First-principles data

We ran r2SCAN+D4 on FrCs₂I₃F₆ (C2/m) and found that its calculated smallest direct gap is 3.259 eV.
We ran r2SCAN+rVV10 on LaPtIn3 (I4mm) and found that its density of states within about 0.2 eV of the Fermi level is 0.461 states/eV per atom, its Drude plasma energy (mean over directions) is 4.768 eV, its Drude plasma energy (in the basal plane) is 4.952 eV, its Drude plasma energy (along c) is 4.377 eV, its resistivity times mean free path, ρλ (mean over directions) is 15.17 10⁻¹⁶ Ω m² and its resistivity times mean free path, ρλ (in the basal plane) is 13.97 10⁻¹⁶ Ω m².
When LaCoAl₅ (P4/mmm) (at 1.5 GPa) is calculated with r2SCAN+rVV10, the volume is 18.0 Å³ per atom.
When KN3 (R-3m) is calculated with WC, the lowest optical phonon at the zone centre (negative if imaginary) is 130.0 cm⁻¹.
We ran PBEsol on MnNi (P4/mmm) (on the lattice of MnCu) and found that its density of states within about 0.4 eV of the Fermi level is 1.161 states/eV per atom, its highest zone-centre vibration of the computed cell is 242.2 cm⁻¹ and its largest spin moment on one atom is 2.916 μB.
We ran r2SCAN on Sc₃NiZn₂ (P4/mmm) and found that its resistivity times mean free path, ρλ (along c) is 11.18 10⁻¹⁶ Ω m².
When Ba4SnGe3O12 (P1) is calculated with PBEsol, the mean electron mass is 0.52 electron masses.
We ran PBEsol on MgCdZnSe₃ (R3m) and found that its volume is 25.5 Å³ per atom.
When TaAuCuZn (F-43m) is calculated with HSE06 (remark: without LO-TO splitting), the top optical phonon is 161 cm⁻¹.
When Ta₄NiCo (I422) (+1.5% uniaxial strain along [001], other dimensions held) is calculated with PBEsol, the lowest optical phonon at the zone centre (negative if imaginary) is 67.69 cm⁻¹.
We ran M06-SX on PtSeO₄ (I-4) (on the lattice of PtSO4) and found that its calculated smallest direct gap is 4.009 eV.
When CaO2 (Pna21) (-3% biaxial strain in the (001) plane, other dimensions held) is calculated with r2SCAN (remark: without LO-TO splitting), the top optical phonon is 914 cm⁻¹.
We ran PET-OMAD-S (machine-learned potential) on Ga2AlP2Sb (I-4m2) and found that its volume is 22.8 Å³ per atom.
We ran r2SCAN on Sr₂Zn₄InGaGe₂ (Amm2) (on the lattice of Sr2Zn4AlGaGe2) and found that its lowest optical phonon at the zone centre (negative if imaginary) is 60.90 cm⁻¹.
We ran r2SCAN on Ta₂RuAl₃ (R-3m) (on the lattice of Hf2RuAl3) and found that its resistivity times mean free path, ρλ (along c) is 16.25 10⁻¹⁶ Ω m².
When HfTi₃Rh₄As₄ (P-43m) is calculated with r2SCAN, the energy of formation is -1.03 eV per atom.